First-principles data

HISS run on Zr6CN4O (space group C2) finished: DOS near E_F (about ±0.4 eV) = 0.221 states/eV per atom, alloy formation enthalpy from the C2/m parent compounds Zr₆C₅O and Zr₆N₅O = -33.79 meV atom⁻¹
PBEsol+DMFT run on Ga₂NiRh₄Mn (space group P4/mmm, No. 123) finished: max. long-lived d moment (PM state) = 3.840 μB, largest instantaneous d-shell magnetic moment = 3.969 μB
DFT-r2SCAN run on Ag₃Pt, thin film exposing the (010) face, about 8 Å thick ({110} on the underlying cubic axes), with Cd for the outermost Ag finished: electron work function = 4.02 eV
DFT-r2SCAN run on Y₅Te (space group P4/mmm, No. 123), (110) face, 8.0 Å film finished: nearest-neighbor distance averaged over all atoms = 3.241 Å, slab thickness d between the centres of the outermost atoms = 5.905 Å, minimum nearest-neighbour distance = 3.140 Å
v2-sregTM run on Ga₂PdPtCa (space group P4/nmm, No. 129), (100) face, 4.1 Å film finished: DOS near E_F (about ±0.2 eV) = 0.461 states/eV per atom
PET-OMat-S+D3(BJ) (machine-learned potential) run on Sb₃Te₂S (space group P-3m1, No. 164), neutral boron in an interstitial position, 48-atom cell, from the pure elements finished: formation enthalpy = 1.80 eV
DFT-r2SCAN run on AlInSc₂N₄ (space group P4/mmm, No. 123) finished: directionally averaged hole effective mass (harmonic mean) = 0.340 m_e
HSE12s run on SnGe₄Si (space group Cm, No. 8), (010) face, 4.1 Å film, hydrogen-capped finished: calculated energy gap = 2.62 eV
SOGGA run on NaCuF3 (space group Pnma), (001) surface, 8.1 Å film finished: highest spin magnetic moment among all atomic sites = 0.278 μB
DFT-HSE06 run on Al₄CuCo₃ (space group P2/m, No. 10), (110) face, 11.5 Å film finished: DOS near E_F (about ±0.2 eV) = 0.280 states/eV per atom
DFT-HSE06 run on Ru₃As₂ (space group P-3m1, No. 164) finished: calculated energy gap = 0.00 eV
DFT-PBEsol run on CoWZrSi₂ (space group I-4m2, No. 119) finished: DOS near E_F (about ±0.2 eV) = 0.859 states/eV per atom, electron spin polarization in an energy window around E_F = -31.36 %, G_VRH = 53.03 GPa, Young's modulus (Voigt–Reuss–Hill average) = 145.7 GPa, second-order elastic constant C11 = 230.4 GPa, second-order elastic constant C12 = 175.3 GPa
BEEF-vdW run on TiVO4 (space group P212121) (remark: doubtful: it includes the strain energy of another functional's geometry) finished: alloy formation enthalpy from the Pbca parent compounds TiO₂ and VO₂ = 15.05 meV atom⁻¹
DFT-HSE06 run on Mg₂Ge (space group P-62m, No. 189), (10-10) face, 18.5 Å film finished: calculated energy gap = 0.00 eV [experiment: bulk Mg2Ge (Fm-3m): band gap = 0.55 eV (polycrystal, thermal gap, extrapolated to 0 K)]
DSH run on AlGa₃InP₅ (space group Imm2, No. 44), arsenic dopant on a phosphorus site (site 3 of 5), 20% As finished: calculated largest E_g near the Fermi energy = 2.042 eV, calculated energy of the lowest unoccupied state relative to the highest occupied state = 2.042 eV
rMS-RPBEl run on SnGeC₈ (space group Cm, No. 8) (remark: doubtful: it includes the strain energy of another functional's geometry) finished: E_f = 0.94 eV atom⁻¹
DFT-r2SCAN run on BaPd2AsBi (space group Fmmm) finished: a-axis length = 6.672 Å, b = 6.673 Å, c lattice constant = 21.62 Å, density = 8.752 g/cm³, nearest-neighbor distance averaged over all atoms = 2.850 Å, mean bond length at the Bi site for 6-fold coordination = 2.891 Å
optPBE-vdW run on Cs2PdTe2 (space group Pbam), Ga substituting for Pd, 1 in 8 finished: energy of substitution = 1.12 eV
DFT-HSE06 run on Ga2Al3N2P3 (space group P1) finished: calculated largest E_g near the Fermi energy = 0.760 eV, calculated energy of the lowest unoccupied state relative to the highest occupied state = 0.760 eV
DFT-PBEsol run on Al₂CuCo₃ (space group P4mm, No. 99), (110) face, 3.9 Å film finished: electron work function = 4.52 eV
MACE-MPA-0 (machine-learned potential) run on TiSnBa₂O₆ (space group Fm-3m, No. 225) finished: E_f = -2.78 eV atom⁻¹
DFT-PBEsol run on Ag5Sn (space group C2/m), (100) surface, 9.5 Å film finished: electron work function = 4.57 eV
DFT-PBEsol run on K₂N₂Cl (space group C2/m, No. 12), (010) face, 10.5 Å film finished: surface energy σ = 0.24 J m⁻²
DFT-r2SCAN run on tetragonal Mo5Si3 (space group I4/mcm), V substituting for Mo (6-fold site), 10% V finished: a-axis length = 9.631 Å, c lattice constant = 4.842 Å, ⟨d_NN⟩ (dopant site, 6-fold coordination) = 2.498 Å, relative change in volume per atom = -1.271 %
DD-RSH-CAM run on ZrLi₂K₂Te₄ (space group C2, No. 5), antimony dopant on a zirconium site, 1 in 4 finished: calculated energy of the lowest unoccupied state relative to the highest occupied state = 1.302 eV, total spin magnetic moment of the cell = 1 μB, highest spin magnetic moment among all atomic sites = 0.143 μB
DFT-r2SCAN run on MgSc2Fe (space group P4/mmm) (remark: doubtful) finished: average band velocity magnitude at E_F = 3.477 10⁵ m/s
N12-SX run on BeAs₂ (space group P2₁/c, No. 14) finished: calculated largest E_g near the Fermi energy = 1.480 eV, calculated energy of the lowest unoccupied state relative to the highest occupied state = 1.480 eV
DFT-r2SCAN run on Ti2Pd2In (space group P4/mbm), (100) surface, 11.0 Å film finished: nearest-neighbor distance averaged over all atoms = 2.649 Å, slab thickness d between the centres of the outermost atoms = 9.268 Å, minimum nearest-neighbour distance = 2.537 Å
DFT-r2SCAN run on GaAl₃S₄Se₂ (space group Cm, No. 8) finished: B_0 = 33 GPa
BEEF-vdW run on TaMo7 (space group P4/mmm), neutral Mo vacancy (site 1 of 4), 32-atom cell finished: DOS near E_F (about ±0.4 eV) = 0.663 states/eV per atom
r2SCAN-L run on delafossite CuInO2 (space group R-3m) finished: calculated largest E_g near the Fermi energy = 0.617 eV, calculated energy of the lowest unoccupied state relative to the highest occupied state = 0.617 eV
DFT-HSE06 run on NiSiO₃ (space group C2/c, No. 15), (001) face, 7.3 Å film finished: nearest-neighbor distance averaged over all atoms = 1.686 Å, slab thickness d between the centres of the outermost atoms = 5.983 Å, minimum nearest-neighbour distance = 1.552 Å